Simulation summary

Compound; Symmetry; Case; Theory; Remark; Result; lab value
GeBi2Te4; R-3m; -; r2SCAN+rVV10; -; "unit-cell parameter a 4.334 Å; c lattice constant 42.08 Å"; a = 4.318, c = 41.259 Å (trigonal, XRD)
Zr3Pd5; P4/mmm; -; GGA-PBEsol; -; DOS within ~0.4 eV of EF 0.599 states/eV per atom; -
RhIr2Te6; C2/m; (110) surface, 7.9 Å film; DFT-LDA; -; surface energy σ 1.34 J m⁻²; -
Sc3RhGa2; P4/mmm; (110) surface, 9.3 Å film; optB88-vdW; doubtful: it includes the strain energy of another functional's geometry; surface energy σ 1.44 J m⁻²; -
Ca3Pd4Sn2(010) surface; C2/m; 4.5 Å film; vdW-DF2; doubtful: it includes the strain energy of another functional's geometry; surface energy σ 0.64 J m⁻²; -
scheelite-type CaMoO4; I41/a; (001) surface, 8.5 Å film; r2SCAN+rVV10; -; E_vac − E_VBM 7.76 eV; -
TiSn3S8; P3m1; chlorine incorporated on the sulfur sublattice (ClS) (site 7 of 8), 1 in 24; rVV10; -; ΔE_sub -0.38 eV; -
BaZnO2(100) surface; Pna21; 15.8 Å film; HSE; -; surface energy σ 0.43 J m⁻²; -
6R-TaS2; R3m; Te substituting for Ta (site 2 of 2), 1 in 8; HSE; doubtful: it includes the strain energy of another functional's geometry; ΔE_sub 5.28 eV; -
CrRu5Al4(110) surface; P4/mmm; 4.2 Å film; GGA-PBEsol; doubtful: the cells may be in different spin or electronic states, so their differences needn't come from the stated change; DOS within ~0.2 eV of EF 1.237 states/eV per atom; -
K2PbSeTe(010) surface; P21/m; 13.5 Å film; GGA-PBEsol; -; surface energy σ 0.23 J m⁻²; -
SrScAgSSe2; Cmcm; -; HSE; -; "calculated largest gap near EF 1.909 eV; calculated HOMO-LUMO gap 1.909 eV"; -
V2TiMoS8; Pmm2; cadmium incorporated on the vanadium sublattice (Cd_V) (site 2 of 2), 1 in 4; r2SCAN+D3(BJ); -; "unit-cell parameter a 3.262 Å; unit-cell edge length b 12.02 Å; c lattice constant 5.698 Å; average of the 6 shortest interatomic distances from the doping site 2.583 Å; change in average atomic volume 4.595 %"; -
Sc2Zn2Sn; -; (100) film, about 10 Å thick (on the ordered crystal's own axes); HSE; -; calculated band gap Eg 0.00 eV; -
chalcopyrite AlAgTe2; -; Bi substitutional on Al, substituted fraction x = 1/8; MACE-MPA-0+D3(BJ) (machine-learned potential); -; ΔE_sub 1.56 eV; -
Ir2MnTe6(010) surface; C2/m; 5.9 Å film; HSE; doubtful: it includes the strain energy of another functional's geometry; surface energy σ 0.77 J m⁻²; -
CoGe2(101) surface; I4/mcm; 9.4 Å film; BLYP; -; vacuum work function 4.07 eV; -
RbCd4P2As; R-3m; -; MACE-MPA-0 (machine-learned potential); -; bulk modulus B0 37 GPa; -
Zr2S3Te; C2/m; neutral S vacancy (site 1 of 3), 36-atom cell, from the pure elements; HSE06+D3(BJ); doubtful: it includes the strain energy of another functional's geometry; E_form 4.33 eV; -
Nb3PS6; P21/m; -; r²SCAN; -; "D_calc 4.476 g/cc; average nearest-neighbor distance 2.379 Å; unit-cell parameter a 10.26 Å; unit-cell edge length b 3.478 Å; c lattice constant 11.04 Å; lattice parameter β (conventional cell) 108.9 degrees"; -
GaAlBi2; R3m; (11-20) surface, 9.0 Å film; HSE; doubtful: it includes the strain energy of another functional's geometry; surface energy σ 0.39 J m⁻²; -
Cd2HgSeTe2; C2; arsenic incorporated on the tellurium sublattice (AsTe), 1 in 8; PBEsol+D3(BJ); doubtful: it includes the strain energy of another functional's geometry; ΔE_sub 0.95 eV; -
Ti4AlSiN2; P-6m2; -; OFR2; -; DOS within ~0.2 eV of EF 0.457 states/eV per atom; -
Sc2NO(001) surface; C2/c; 4.4 Å film; r²SCAN; -; DOS within ~0.2 eV of EF 0.521 states/eV per atom; -